DFT results

DFT-PBEsol run on Hf1 S3 Sr1 (Cmcm) finished: theoretical bandgap = 0.8 eV
MACE-MPA-0 (machine-learned potential) run on Ce2 Cu1 O4 (I4/mmm) finished: bulk modulus B_0 = 141 GPa
GW (G₀W₀@r2SCAN) run on Br4 C6 S4 (P21/c) finished: theoretical bandgap = 3.1 eV
r2SCAN0 run on rhombohedral LaAlO3, sheared by +1.2% between the [1-100] and [11-20] axes finished: theoretical bandgap = 6.3 eV; vs observed: unstrained LaAlO3 (perovskite, R-3c): band gap = 5.6 eV